With HSE06-D3(BJ)//r2SCAN+rVV10, we obtain for the etch reaction PbF2(s) + 2 HI(g) → PbI2(g) + 2 HF(g) of PbF$_2$ (bulk) [Fm-3m] (remark: only r2SCAN+rVV10 has a lab check's verdict) a total reaction energy per atom removed of 0.78 eV.

Calculations on the reaction Sn* + 4 F* + CF3COOH(g) → Sn vacancy + SnF3(CF3COO)(g) + HF(g) at a top Sn atom (originally bonded to 6 F) on SnF$_4$(001) facet (1.65 nm² cell) with rev-vdW-DF2//r2SCAN+rVV10 (remark: r2SCAN+rVV10 missed its lab check on which materials etch) yield a total reaction energy per atom removed of 3.25 eV.

With ωB97M-V//r2SCAN+rVV10, we obtain for the reaction Zr* + 4 F* + 3 HBr(g) → Zr vacancy + ZrFBr3(g) + 3 HF(g) at a top Zr atom (originally bonded to 6 F) on a-ZrF$_4$ (1.39 nm² cell) (remark: r2SCAN+rVV10 missed its lab check on which materials etch; one site of one small amorphous model) a total reaction energy per atom removed of 3.62 eV.

Calculations on the reaction Hf* + 4 F* + Hacac(g) → Hf vacancy + HfF3(acac)(g) + HF(g) at a top Hf atom (originally bonded to 6 F) on a-HfOF$_2$ (1.39 nm² cell) with HSE06-D3(BJ)//r2SCAN+rVV10 (remark: r2SCAN+rVV10 missed its lab check on which materials etch; one site of one small amorphous model) yield a total reaction energy per atom removed of 2.25 eV.